| crystal | space group | case | observed | theory | remark | VBM depth below vacuum [eV] |
|---|---|---|---|---|---|---|
| InTe | - | 2D sheet | - | HSE03 | - | 5.76 |
| c-Si (110) surface | - | 9.6 Å film, hydrogen-capped | - | revTPSS | - | 4.79 |
| SnSSe | P2<sub>1</sub>/m | 2D sheet, 1 layer | - | r2SCAN+D3(BJ) | - | 6.47 |
| W2MoS5Se | - | neutral S-on-W antisite (next to 5 S and 1 Se) in a sheet, 27-atom cell | - | HSE06@PBE | doubtful | 5.23 |
| MgZn3O4 | Cm | (010) surface, 4.9 Å film | - | RPBE | - | 5.31 |
| NaLuS2 | R-3m | (11-20) surface, 3.9 Å film | - | r²SCAN | - | 6.00 |
| ReSr<sub>2</sub>LiO<sub>6</sub> (100) surface | I4/m | 8.3 Å film | - | PBEsol | - | 5.45 |
| ZrTiSn2S8 | - | sheet | - | r²SCAN | - | 6.81 |
| AlGa<sub>2</sub>P<sub>2</sub>As (010) surface | Cm | 5.9 Å film | - | PBEsol | - | 5.37 |
| Hf<sub>2</sub>SSe<sub>2</sub>Te | Pm | 2D sheet, 2 layers | - | r2SCAN+rVV10 | - | 5.24 |
| B1 LaAs (001) surface | - | 15.3 Å film | - | r²SCAN | - | 3.83 |
| zinc-blende SiGe | F-43m | (110) surface, 3.9 Å film, hydrogen-capped | - | r²SCAN | - | 5.15 |
| GaCl<sub>2</sub> (001) surface | Pnna | 14.2 Å film | - | r²SCAN | - | 7.40 |
| SnPbSSe (11-20) surface | R3m | 8.5 Å film | - | LDA | - | 4.80 |
| Zn5S2Se3 | I-4m2 | (100) surface, 8.0 Å film | - | PBE+D3(BJ) | - | 5.79 |
| AlYO<sub>3</sub> (11-20) surface | R-3c | 7.9 Å film | - | LDA | - | 6.83 |
| AlInAsSb (11-20) surface | R3m | 4.4 Å film | - | PBEsol | - | 5.25 |
| wurtzite GaSb (10-10) surface | - | 14.9 Å film | GaSb (F-43m): ionisation energy 4.91 eV | PW91 | - | 4.46 |
| TiGeO<sub>4</sub> (010) surface | Cmmm | 16.1 Å film | - | PBE0 | - | 9.22 |
| SnGeSTe (11-20) surface | R3m | 8.3 Å film | - | HSE06 | - | 4.95 |
| GaAlN2 | P3m1 | (11-20) surface, 4.7 Å film | - | LDA | - | 5.75 |
| ZrHfO<sub>4</sub> (010) surface | Pmmn | 5.3 Å film | - | PBE0@PBE | - | 6.05 |
| 4H-SnS<sub>2</sub> | - | 2D sheet, 1 layer | SnS2 (P-3m1): ionisation energy 6.44 eV (single crystal, 300 K, slight surface contamination, possible band bending, XPS) | PBE+D3 | - | 6.76 |
| Bi2Te3 | - | sheet | - | HSE06 | - | 5.90 |